Calculated properties

crystal & symmetry & system & functional & remark & result \\
\hline
BaCa4Cd & P4/mmm & +1.5% biaxial strain in the (001) plane & r²SCAN+D3(BJ)+SOC & - & mean atomic volume 41 Å³ per atom \\
LaH2I & R-3m & applied [11-20]–[1-100] shear of +3% & rVV10 & without LO-TO splitting & ω_max(Γ) 1044 1/cm \\